Calculated properties

compound	system	theory	remark	result
AlN(10-10) with NH2 on every surface Al and H on every surface N, one per atom	reaction N-H* + AlMe3 → N-AlMe2* + CH4 (first ligand exchange), 0.93 nm² cell	r2SCAN+rVV10	not checked against measurements; other bonds change too	E(separated products) − E(separated reactants) -1.27 eV; reaction energy from separated reactants to adsorbed products, before desorption -1.21 eV
amorphous InGaZnO_x (In/Ga/Zn molar ratio 5/1/6)	O atom (bonded to 2 In and 2 Zn; 2.45 Å from the defect) at an O vacancy holding one H (charge -1; as H on metal; the missing O was bonded to 2 In and 2 Zn; nearest metals Zn at 2.0 Å, Zn at 2.1 Å, In at 2.1 Å, In at 2.3 Å and In at 3.7 Å)	HSE06 on r2SCAN geometries	such values missed their lab check; a learned potential made the glass; metals trap two of the electrons, and in HSE06 such forms are almost never as stable as charge +1; includes a lasting rearrangement of the glass	C_Q (e²qQ/h) of ¹⁷O -3.62 MHz